rhombohedral SmOF, Sm vacancy defect (Vac_Sm) / r²SCAN with HSE06 band edges / unpaired electrons outside 4f shells (charge +3) 2